Within DFT (r2SCAN), interstitial H near the interface of amorphous ZrO2 on amorphous SiO2 (1.3 Å into the amorphous SiO2 from interface 1, bonded to 1 O at charge +1, bonded to 1 Si at charge -1) (remark: one site in one model; its depth differs with its charge; the same calculation in HSE06 missed its lab check) is found to have a +1/-1 trap level above the valence band edge of amorphous ZrO2 of 2.96 eV. an O vacancy near the interface of amorphous ZrO2 on amorphous Al2O3 (1.8 Å into the amorphous ZrO2 from interface 1, at a site bonded to 4 Zr) was studied in DFT (r2SCAN) (remark: one site in one model; the glass itself may hold the carrier; a lower structure may be missing; the same calculation in HSE06 missed its lab check), where its +2/+1 trap level above the valence band edge of amorphous ZrO2 equals 3.66 eV.